TiSi in Pnma, interstitial H / r2SCAN meta-GGA (remark: not checked against measurements) / formation energy relative to that of H's most stable site (extreme Ti-rich limit, where a native defect costs no energy) 0.50 eV / formation energy relative to that of H's most stable site (extreme Si-rich limit, where a native defect costs no energy) 0.00 eV / formation energy relative to that of H's most stable site (chemical potentials midway between their two extremes) 0.00 eV
model 2 of the SiO2/Si(111) interface, O atom (bonded to 2 Si at 1.62 Å with an angle of 144°; 5.5 Å into the amorphous SiO2 from the interface) in a stack / PBEsol ΔSCF on HSE06 geometries (remark: atoms' shifts narrowly missed their lab check; one small model of the interface) / core-level O 1s binding-energy shift (relative to the mean line inside the amorphous SiO2) 0.07 eV / initial-state part of the O 1s shift (relative to the mean line inside the amorphous SiO2) 0.08 eV / final-state (screening) part of the O 1s shift (relative to the mean line inside the amorphous SiO2) -0.01 eV
reaction BCl(NH2)(g) + e⁻ → BCl(g) + NH2⁻(g) / ωB97M-V//ωB97X-D3(BJ) (remark: not checked against measurements) / thermochemical threshold energy at 0 K 3.31 eV
disilicon dinitride oxide (Si2N2O), primary knock-on oxygen atom, sinoite structure, c < b < a, PKA bonded to 2 Si, 200-atom supercell, 0 K, recoil away from a neighbor about 3° off their bond axis, 29° from the direction to a bonded neighbor, 99° from the c axis, impact parameter 0.5 Å with the N atom 2.7 Å ahead, single trajectory, PKA energy 20.6 eV / r²SCAN molecular dynamics / number of vacant N sites left 0.00 / number of vacant O sites left 1 / number of vacant Si sites left 0.00 / number of atoms left out of place (interstitial, shifted or on another element's site) 2 / number of atoms that took a like atom's site 0.00 / final distance of the struck atom from its site 2.9 Å
wurtzite CoO(0001) with 5.7 bridging OH per nm² (a model of cobalt's native oxide), reaction O-H* + MoO2Cl2 → O-MoO2Cl* + HCl at a full inhibitor layer of acetic acid (bound by AcOH + OH* → C2H3O2* + H2O; 5.7 per nm²), less one molecule per cell,, 1.40 nm² cell, gas at 10 Pa / transition-state theory on rev-vdW-DF2//r²SCAN+rVV10 (remark: not checked against measurements; a higher saddle may lie on the way; this method nearly closes the oxide's gap; with estimated vibrations) / Arrhenius activation energy of the reaction from the adsorbed state (400 °C) 0.75 eV / log10 of the rate constant of the reaction from the adsorbed state in s⁻¹ (400 °C) 7.6 / log10 of the reverse rate constant in s⁻¹ (400 °C) 10.3 / log10 of the reaction probability per collision (400 °C) 0.0
α-aluminium oxide, carbon interstitial, spin magnetic moments of 0 and 1 μB in charge states 0 and -1, respectively / r2SCAN meta-GGA (remark: a lower electronic state was found; such values missed their lab check) / emission width at 0 K (electron capture at charge 0) 0.72 eV / emission width at 0 K (hole capture at charge -1) 0.72 eV
Al-decorated Σ3(111)/[1-10] coherent twin GB in fcc-Cu, on Cu sites, solute coverage 1.51 atoms/nm² / LAK + Landauer transport (remark: the same calculation in r2SCAN missed its lab check on pure metals' clean boundaries; the solute hardly binds there; the solute's site lies off the boundary plane; may not be converged) / specific resistance added to the clean boundary's 0.0129 fΩ m² / specific resistance 0.0386 fΩ m² / mean electron reflection probability 4.13 % / Landauer conductance per area 1.069 ×10¹⁵ S/m²
CuPd in Pm-3m, antiphase boundary on (110), with a shift of 1/2[1-11], after sliding sideways from the ideal structure / r2SCAN meta-GGA (remark: rough) / expansion normal to the fault 0.01 Å
zinc-blende boron nitride, boron-site ruthenium, atoms exchanged with reservoirs of the pure elements / HSE06 hybrid DFT (remark: a hybrid suits this metal reservoir poorly; not checked against measurements) / formation energy with Fermi level in mid gap 10.20 eV / most stable charge with Fermi level in mid gap 1 e / formation energy with Fermi level at valence band top (charge +1) 7.31 eV / formation energy with Fermi level at valence band top (charge 0) 10.60 eV / formation energy with Fermi level at valence band top (charge -1) 15.06 eV / formation energy with Fermi level at valence band top (charge -2) 20.46 eV
Pca2₁ HfO2 with In on 6.25% and Ta on 6.25% of the cation sites, stress-free, single Hf28In2Ta2O64 special quasirandom structure, lowest-barrier path found without constraints for polarization reversal in 32 formula units / r2SCAN meta-GGA (remark: not checked against measurements) / switching barrier 62.3 meV per formula unit
coherent periodic TiO2/ZrO2 multilayer in the anatase structure with (100)-oriented layers, 1 and 1 cation planes in turn, stress-free, space group P21/m, the ideal anatase cell's axes, single domain at 0 K and fixed strain / r²SCAN+rVV10 with PBEsol's Born charges and ε∞ (remark: this method missed its lab check) / mean static permittivity 26.4 / static permittivity normal to the layers 21.8 / static permittivity along a 22.3 / static permittivity along b 38.5 / static permittivity along c 18.6
reaction Mo(CO)4(N2)(g) + e⁻ → Mo(CO)4(g) + N2⁺(g) + 2e⁻ / B2GP-PLYP-D3(BJ)//ωB97X-D3(BJ) (remark: not checked against measurements) / thermochemical threshold energy at 0 K 16.47 eV
amorphous In-Zn oxide (In:Zn = 1:1), O atom (bonded to 3 In and 1 Zn; 3.98 Å from the defect) at an O vacancy (charge 0; the missing O was bonded to 2 In and 2 Zn; nearest metals Zn at 1.6 Å, In at 2.0 Å, Zn at 2.1 Å, In at 2.3 Å and Zn at 3.4 Å) / HSE06 on r²SCAN geometries (remark: such values missed their lab check; a learned potential made the glass; it may ionize in a larger cell) / quadrupole coupling C_Q of ¹⁷O -2.54 MHz
dissociative attachment (e + SeF → Se⁻ + F, gas phase) / ωB97M-V//ωB97X-D3(BJ) (remark: not checked against measurements) / thermochemical threshold energy at 0 K 1.45 eV
diamond cubic silicon, carbon–arsenic defect pair (C_{i}–As_{Si}), spin magnetic moments of 1 and 0 μB in charge states 0 and -1, respectively / r2SCAN meta-GGA (remark: it has rearranged away from the named sites; this method missed its lab check) / transition level above valence band (0/-1) 0.57 eV / transition level below conduction band (0/-1) 0.20 eV
rutile cell of 8 TiO2 formula units with 1 Ti replaced with Mg and 1 O atom removed, most stable configuration found, (001)-oriented film, -2% in-plane biaxial strain, Cm symmetry, axes of the ideal rutile cell, a ≤ b, monodomain, fixed strain, 0 K / r²SCAN+rVV10 with PBEsol's Born charges and ε∞ (remark: this method missed its lab check; the cell is polar, so this may be a frozen ferroelectric's response; r2SCAN+rVV10 missed a lab check of how strain shifts anatase's soft mode; undoped rutile TiO2 comes out much too soft) / polarization induced by 1 MV/cm (normal to the film, in the softer sense) 7.15 μC/cm² / energy density stored at 1 MV/cm (normal to the film, in the softer sense) 3.48 J/cm³
monoclinic La:HfO2 (space group P21/c) with 6.25% La on the cation sublattice, 1.56% compensating vacancies on the O sublattice and sequential dopant filling of adjacent cation layers perpendicular to the polar phase's c axis, supercell of Hf30La2O63, σ_ij = 0 for all components / GGA-PBEsol (remark: not checked against measurements) / energy relative to the polar Pca21 phase -30.5 meV per formula unit
amorphous Ga-Zn oxide (Ga:Zn = 1:1), Zn atom (neighbours O at 1.88, 1.97 and 2.03 Å; nearest metal Ga at 2.74 Å; 1.54 Å from the defect) at an O vacancy (charge +1; the missing O was bonded to 2 Ga and 1 Zn; nearest metals Zn at 1.5 Å, Ga at 1.8 Å, Ga at 3.0 Å, Ga at 3.1 Å and Ga at 3.3 Å) / LAK on r²SCAN geometries (remark: not checked against measurements; a learned potential made the glass; the isotropic part lacks core polarization; this form is never the stable one in HSE06) / isotropic ⁶⁷Zn hyperfine coupling 155 MHz / principal ⁶⁷Zn hyperfine value (smallest in size) 145 MHz / principal ⁶⁷Zn hyperfine value (middle in size) 148 MHz / principal ⁶⁷Zn hyperfine value (largest in size) 173 MHz
amorphous In-Zn oxide (In:Zn = 1:3), O atom (bonded to 1 In and 3 Zn; 3.39 Å from the defect) at an O vacancy holding two H (charge +2; as one H on metal and a hydroxyl; the missing O was bonded to 3 In and 1 Zn; nearest metals Zn at 2.1 Å, In at 2.1 Å, In at 2.2 Å, In at 2.7 Å and Zn at 2.8 Å) / r2SCAN meta-GGA (remark: such values missed their lab check; a learned potential made the glass) / quadrupole coupling C_Q of ¹⁷O 2.16 MHz / field-gradient asymmetry η 0.83
wurtzite AlN with Zn on 8.33% of the cation sites and Ti on 8.33% of the cation sites, (0001) film at 0% biaxial strain, one quasi-random Al40Zn4Ti4N48 cell, single domain / DFT-LDA (remark: the same calculation in r2SCAN+rVV10 missed its lab check) / piezoelectric constant d33,f of a clamped film (along its normal) 6.04 pm/V
a free-standing (011) film of 8 cation layers cut from monoclinic (P21/c) HfO2, with 3 × (O replaced by NH) on each face per 37 Å² cell / r²SCAN on r²SCAN+rVV10 geometries (remark: not checked against measurements; sensitive to the arrangement of H) / magnitude of the difference between its faces' vacuum levels 0.01 eV
isolated neutral Cl–Cs atom pair, lowest electronic state found, relative to the separated-atom limit / scalar-relativistic Hartree-Fock (remark: not checked against measurements) / interaction energy (0.25 Å apart) 9650.2 eV / interaction energy (0.3 Å apart) 6381.5 eV / interaction energy (0.35 Å apart) 4303.3 eV / interaction energy (0.4 Å apart) 3025.8 eV / interaction energy (0.45 Å apart) 2208.8 eV / interaction energy (0.5 Å apart) 1662.8 eV
gas-phase reaction ZrCl2 → ZrCl + Cl / r²SCAN-D4//PBE0-D3(BJ) (remark: not checked against measurements; a ground state's spin is unsure; spin-orbit coupling is treated only roughly) / bond dissociation enthalpy at 298 K 513.6 kJ/mol
H-covered Si(001)-2×1, reaction Si3H8(g) + H* → SiH3* + Si2H6(g) (exchange with a surface group; the molecule's Si atom gives one of its own H atoms to the leaving group, and takes the surface's) at a surface Ge atom next to Ge, 2.36 nm² cell / transition-state theory on ωB97M-V//r²SCAN+rVV10 (remark: not checked against measurements) / log10 of the rate of crossing the barrier in s⁻¹ (from the gas at 1 Torr, per free site, 400 °C) -9.5 / log10 of the rate of crossing the barrier in s⁻¹ (from the gas at 1 Torr, per free site, 600 °C) -6.9 / log10 of the rate of crossing the barrier in s⁻¹ (from the gas at 1 Torr, per free site, 800 °C) -5.2 / log10 of the rate of crossing the barrier in s⁻¹ (from the gas at 1 Torr, per free site, 1000 °C) -4.1 / log10 of the rate constant of crossing the barrier in s⁻¹ (from the adsorbed state, 400 °C) -1.8 / log10 of the rate constant of crossing the barrier in s⁻¹ (from the adsorbed state, 600 °C) 1.6
gas-phase reaction SnH3(OtBu) → SnH2 + tBuOH / ωB97M-V//PBE0-D3(BJ) (remark: not checked against measurements) / reaction enthalpy at 298 K 90.7 kJ/mol / Gibbs energy of reaction at 298 K and 1 bar 45 kJ/mol / Gibbs energy of reaction at 500 K and 1 bar 13 kJ/mol / Gibbs energy of reaction at 700 K and 1 bar -18 kJ/mol
silanol-terminated SiO2(101) in the α-cristobalite structure, α_OH = 4.9 OH/nm² (single silanols only), reaction O-H* + Sb(OEt)3 → O-Sb(OEt)2* + EtOH (first ligand exchange), periodic surface cell, 1.63 nm² / HSE06-D3(BJ)//r²SCAN+rVV10 (remark: r2SCAN+rVV10 missed its lab check on barriers; a lower path may exist) / activation barrier (from the adsorbed state) 0.60 eV / transition-state energy (relative to the separated reactants) -0.74 eV / reverse barrier (from the adsorbed products) 0.94 eV / overall barrier (largest rise from any state to a later one, desorption included) 0.80 eV
the gas-phase dissociative electron attachment e⁻ + BMeI → BI + CH3⁻ / PBE0-D3(BJ)//ωB97X-D3(BJ) (remark: not checked against measurements) / thermochemical threshold energy at 0 K 3.32 eV
aqueous complexation of [Sn(H2O)5]²⁺ by C2H8N2 yielding [Sn(C2H8N2)(H2O)2]²⁺ + 3 H2O, ligand, in any protonation state: ethylenediamine / r²SCAN-D4/SMD//B3LYP-D4 with 12 explicit outer waters (remark: the same calculation in ωB97M-V/SMD missed its lab check; the method's mean absolute error on like measurements is 1.9 log units; a structure keeps a stray imaginary mode) / log10 of the binding constant at 25 °C 5.0
Ga0.75Sc0.25N (wurtzite), In content 12.5% of cation sites, σ = 0, single SQS configuration, Ga30Sc12In6N48 / HSE06 hybrid DFT (remark: this method missed its lab check) / calculated band gap (counting any defect levels) 3.2 eV
Be-substituted rocksalt MgO (6 Be_Mg per 16-f.u. cell), single quasirandom supercell with P1 symmetry at zero stress, pseudocubic axes a, b, c from shortest to longest / GGA-PBEsol (remark: not checked against measurements; the rock-salt cell is probably only metastable; the rock-salt cell is far from its ideal form; includes local shifts around the defects) / mean polar displacement of Mg along a 0.048 Å / mean polar displacement of Mg along b 0.072 Å / mean polar displacement of Mg along c 0.003 Å / ionic polarization from formal charges 36.0 μC/cm²
a-InGaZnO (In:Ga:Zn = 3:1:2), In atom (bonded to 6 O; 3.86 Å from the defect) at an O vacancy holding one H (charge +1; as H on metal; the missing O was bonded to 3 In and 1 Zn; nearest metals Zn at 1.8 Å, In at 2.1 Å, In at 2.5 Å, In at 2.6 Å and Zn at 3.6 Å) / HSE06 on r²SCAN geometries (remark: such values missed their lab check, which had only other elements; a learned potential made the glass) / quadrupole coupling C_Q of ¹¹⁵In -286 MHz
the reaction RhCp(CO)2(g) + 3/2 SiH2Cl2(g) → RhSi(s) + CpH(g) + 1/2 SiCl2(g) + 2 CO(g) + 2 HCl(g) / RPBE//rev-vdW-DF2 (remark: this method missed its lab check, putting depositions too far uphill) / electronic reaction energy 1.86 eV / reaction free energy with each gas at 1 bar (200 °C) -0.18 eV / reaction free energy with each gas at 1 bar (300 °C) -0.58 eV / reaction free energy with each gas at 1 bar (400 °C) -0.98 eV